Calculated properties

We ran DFT-r2SCAN on Tl2TaNbO6 (P4/mmm) (remark: doubtful: the gap is so narrow that the bands may be inverted) and found that its harmonic average of the effective mass of holes over crystal directions is 0.475 mₑ.

We ran revPBE on NaCl-type strontium selenide and found that its harmonic average of the effective mass of holes over crystal directions is 0.432 mₑ.

We ran DFT (LDA) on lanthanum yttrium oxide (No. 156) (remark: doubtful) and found that its harmonic average of the effective mass of holes over crystal directions is 1.125 mₑ.

When Cu2ZnHfS4 (I-4) (-1% uniaxial strain along [110]) is calculated with DFT-PBE (remark: doubtful), the harmonic average of the effective mass of holes over crystal directions is 0.786 mₑ.

When ordered Ga₀.₅Al₀.₅N (No. 6) is calculated with DFT-PBEsol (remark: doubtful), the harmonic average of the effective mass of holes over crystal directions is 0.848 mₑ.

We ran DFT-r2SCAN on a sheet of SnPtS4 (+2% uniaxial strain along a shortest lattice vector) and found that its harmonic average of the effective mass of holes over crystal directions is 0.501 mₑ, its ΔE vs. the undeformed cell is 3.999 meV/atom and its σ_2D (uniaxial, tensile positive) is 1.745 N/m.

When K₂Sn₂O₃ (No. 199) (+1.6% (111) biaxial strain, out-of-plane dimension fixed) is calculated with DFT-PBEsol, the harmonic average of the effective mass of holes over crystal directions is 0.223 mₑ, the ΔE vs. the undeformed cell is 1.558 meV/atom and the average in-plane stress (σ_xx + σ_yy)/2 (tensile > 0) is 0.944 GPa.

We ran PBEsol+D3(BJ) on zincblende gallium phosphide (No. 216) ([110], [001] shear strain component = +4.5%) and found that its harmonic average of the effective mass of holes over crystal directions is 0.219 mₑ, its ΔE vs. the undeformed cell is 8.343 meV/atom and its shearing stress is 2.950 GPa. As measured, unstrained GaP (cubic, F-43m) has a hole mass of 0.6 m_e.

We ran MS2 on BaSrHf₂O₆ (No. 44) (remark: doubtful) and found that its harmonic average of the effective mass of holes over crystal directions is 1.969 mₑ.

We ran DFT-PBE on ordered In₀.₅Al₀.₅N (No. 156) (lattice fixed to that of GaAlN₂) and found that its harmonic average of the effective mass of holes over crystal directions is 0.729 mₑ.

We ran DFT-PBE on MgZn₂O₃ (No. 44) (at p = 20 GPa) and found that its harmonic average of the effective mass of holes over crystal directions is 0.748 mₑ.

When ordered GaP₀.₅As₀.₅ (No. 6) (+2.4% (010) biaxial strain, out-of-plane dimension fixed) is calculated with DFT (LDA), the harmonic average of the effective mass of holes over crystal directions is 0.109 mₑ, the ΔE vs. the undeformed cell is 13.87 meV/atom and the average in-plane stress (σ_xx + σ_yy)/2 (tensile > 0) is 4.349 GPa.